First-principles data

AuCu2GaS4 (Ama2) by PET-OMAD-S (machine-learned potential) → shear modulus (Hill average) 20.23 GPa, Young's modulus (Hill average) 56.29 GPa, highest zone-centre vibration of the computed cell 336.8 cm⁻¹, energy relative to the I-42m order -1.567 meV/atom, Poisson's ratio (Hill average) 0.391, longitudinal speed of sound in a polycrystal 4.409 km/s
Hg3SnZnTe5 (R3m) by PBEsol → density 8.800 g/cm³, mean distance to the nearest neighbour 2.950 Å, lattice constant a 4.206 Å, lattice constant c 52.60 Å, mean distance from the Hg site to its 6 nearest neighbours 3.021 Å
SbInPAs (R3m), P = 1 GPa by HSE06 → calculated band gap 0.00 eV
C12H12Br2Cl2CuN2 (P-1), (001)-plane biaxial strain: +1.5% by r²SCAN+D3(BJ) → calculated band gap 1.29 eV